Calculated properties

According to r²SCAN+rVV10, single Zr atom on freestanding graphene containing a V6 pore (one missing hexagon) (remark: this method missed its lab check) has an adsorption energy at the most stable site, relative to the isolated atom (positive = bound) of 9.99 eV, an energy at the most stable site relative to bulk Zr of -4.04 eV and a most favorable site energy, adatom on the perfect sheet as reference of -8.13 eV.

According to DFT (r2SCAN), an O atom (bonded to 1 Ga and 3 Zn; 2.94 Å from the defect) at an O vacancy holding two H (charge 0; as two H on metals; the missing O was bonded to 2 In, 1 Ga and 1 Zn; nearest metals In at 2.1 Å, Zn at 2.2 Å, Ga at 2.3 Å, In at 2.6 Å and Zn at 3.0 Å) in amorphous InGaZnO4 (remark: not checked against measurements; a learned potential made the glass; with the core hole its sign may differ) has an initial-state contribution to the O 1s binding energy shift from the average over O atoms in the defect-free film of 0.41 eV and an O 1s binding energy shift in the initial-state approximation, relative to the same atom without the defect of 0.23 eV.